## amorphous SiBCN with 8 at.% H (Si₂₈B₂₄N₅₄C₈H₁₀ model), reaction B-N + HF → B-F + H-N of one molecule with one B-N bond, at one 1.46 Å bond picked as typical, with the attacked B bonded to 3 N, and the leaving N to 1 B and 2 Si at angles of 81° and 83° to the bond, before the molecule comes
r²SCAN+rVV10 results
remark: the glass is a bond-switching model
Bader charge of the attacked B: 2.21 e
Bader charge of the leaving N: -2.30 e

## trigonally bonded (sp²) a-BN, reaction B-N + NH3 → B-NH2 + H-N of one molecule with one B-N bond, final state of the reaction at one typical site: 1.46 Å bond, attacked B with 3 N neighbors, leaving N with 3 B neighbors, angles to the bond 106° and 128°
r²SCAN+rVV10 results
remark: the glass is a bond-switching model; other bonds change too
Bader charge of the attacked B: 2.26 e
Bader charge of the leaving N: -1.91 e
Bader charge of the molecule's N: -1.55 e
Bader charge of the transferred H: 0.40 e